DFT results

## Zn2BiSbO6 (space group R-3), N substituting for O, 1 in 18
r2SCAN+D3(BJ) results
remark: doubtful: the moment doesn't fit the electron count, so bands are partly filled on this k-mesh
net spin moment of the cell: 0.531 μB
largest spin moment on one atom: 0.163 μB

## mcbirneyite (Cu₃V₂O₈)
vdW-DF results
remark: doubtful: the moment doesn't fit the electron count, so bands are partly filled on this k-mesh
largest spin moment on one atom: 0.530 μB

## Ni₂AlO₄ (space group I4₁/amd), neutral interstitial B (Bᵢ), 28-atom supercell
PBEsol results
density of states within about 0.4 eV of the Fermi level: 0.399 states/eV per atom
spin polarisation near the Fermi level: 12.69 %
net spin moment of the cell: 15.29 μB
largest spin moment on one atom: 1.538 μB

## TiCl2 (space group R3m)
r2SCAN+D3(BJ) results
computed smallest direct gap: 1.112 eV

## Ti2Ru3Ga (space group P-3m1), (10-10) surface, 11.1 Å film
MS-B86bl results
remark: doubtful: it includes the strain energy of another functional's geometry
surface energy: 2.73 J/m²

## CsBF₄ (space group Pnma)
HSE06 results
computed smallest direct gap: 9.815 eV

## CdHg2STe2 (space group Cmc21), (010) surface, 7.7 Å film
r2SCAN results
ionization potential: 5.45 eV

## AuCu₈, (101) thin film, film thickness ~10 Å, {311}-oriented with respect to the parent cubic axes, Pd in place of the outermost Cu
HSE06 results
computed band gap: 0.00 eV

## SrPtAl₂ (space group R-3m), (11-20) facet, 8.6-Å-thick slab
r2SCAN results
surface energy: 1.17 J/m²

## ordered BaPd₃Ga₀.₅Al₀.₅ (space group R-3), (11-20) facet, 6.6-Å-thick slab
PET-OMat-S (machine-learned potential) results
surface energy: 0.86 J/m²

## Sr₃PbTe₄ (space group Pmmm), neutral Te interstitial (Teᵢ), pure-element reservoirs, 32-atom supercell
r2SCAN+rVV10 results
remark: doubtful: it includes the strain energy of another functional's geometry
defect formation energy: 2.07 eV

## ZrPtSSe₃, Zr-site In (In(Zr)) in a sheet, substitution level 1/6
PBEsol results
remark: doubtful
work function: 5.43 eV

## MnRh6Ga (space group Pmmm)
mBEEF results
density of states within about 0.4 eV of the Fermi level: 0.909 states/eV per atom
largest spin moment on one atom: 3.585 μB

## FePd₂Cu (space group P4/mmm), neutral vacancy on the Pd sublattice (V(Pd)), pure-element reservoirs, 32-atom supercell
SOGGA11 results
remark: doubtful: it includes the strain energy of another functional's geometry
defect formation energy: 1.19 eV

## MgTi₅ (space group P-6m2), (11-20) facet, 5.8-Å-thick slab
r2SCAN+rVV10 results
remark: doubtful: it includes the strain energy of another functional's geometry
surface energy: 1.92 J/m²

## Pd5CuGa6 (space group Cmmm), (010) surface, 6.5 Å film
HISS results
remark: doubtful: it includes the strain energy of another functional's geometry
surface energy: 0.97 J/m²

## TaMoIr₂ (space group P4/mmm), Ir-site Mn (Mn(Ir)), substitution level 1/16
PBEsol results
density of states within about 0.4 eV of the Fermi level: 0.783 states/eV per atom
spin polarisation near the Fermi level: -2.79 %
net spin moment of the cell: 1.922 μB
largest spin moment on one atom: 2.232 μB

## Na₂ThAg₂Se₄ (space group C2/m), (001) facet, 20.8-Å-thick slab
r2SCAN results
surface energy: 0.20 J/m²

## Rb₂AsOF₅ (space group I4mm), neutral vacancy on the Rb sublattice (V(Rb)), 36-atom supercell
PBEsol results
net spin moment of the cell: 1 μB
largest spin moment on one atom: 0.221 μB

## Ti2N2O (space group Cmc21)
HSE06 results
lattice constant a: 10.01 Å
lattice constant b: 5.985 Å
lattice constant c: 5.406 Å
density: 2.865 g/cm³
mean distance to the nearest neighbour: 1.839 Å
shortest distance between two atoms: 1.805 Å

## ordered Ni₅AlSe₁.₅S₀.₅ (space group Amm2)
SevenNet-l3i5 (machine-learned potential) results
remark: doubtful: it includes the strain energy of another functional's geometry
energy of mixing from Ni5AlSe2 and Ni5AlS2 in the I4/mmm structure: -0.048 meV/atom

## Fr3Ag3Sb2 (space group R-3m)
PBEsol results
bulk modulus: 18 GPa

## CrGe₂F₆ (space group P-1)
rVV10 results
mean electron mass: 1.08 electron masses

## Al4HfZr2C6 (space group R3m)
r2SCAN results
density of states within about 0.4 eV of the Fermi level: 0.132 states/eV per atom

## Hf₃Pd₂Al₇ (space group C2/m), neutral vacancy on the Hf sublattice (V(Hf)) (20-fold site), 36-atom supercell
PBEsol results
remark: doubtful: it relaxed to a cell whose proportions differ from the given one's by over 8%
density of states within about 0.4 eV of the Fermi level: 0.394 states/eV per atom

## Ti₂GaC (space group R3m), (11-20) facet, 9.1-Å-thick slab
r2SCAN+SOC results
remark: doubtful: it includes the strain energy of another functional's geometry
surface energy: 2.41 J/m²

## Ba₂NF (space group R-3m), (10-10) facet, 5.7-Å-thick slab
LDA results
remark: doubtful: it includes the strain energy of another functional's geometry
surface energy: 0.88 J/m²

## MgNiIn (space group Pnma), (100) surface, 17.0 Å film
r2SCAN+rVV10 results
surface energy: 1.35 J/m²

## SrTe₂ (space group I4/mcm), (100) facet, 6.9-Å-thick slab
N12-SX results
computed band gap: 2.07 eV

## Ta2Mo3 (space group R-3m), (0001) surface, 13.9 Å film
r2SCAN results
surface energy: 3.66 J/m²

## MgV₂HfO₆ (space group R3), neutral vacancy on the vanadium sublattice (v(V)) (site 1 of 2), 40-atom supercell
PBEsol results
computed gap between filled and empty levels: 0.000 eV

## ordered Ge₀.₁₂₅Si₀.₈₇₅ (space group P2/c), Ge-site C (C(Ge)), substitution level 1/4
CAM-B3LYP results
computed widest gap near the Fermi level: 3.706 eV
computed gap between filled and empty levels: 3.706 eV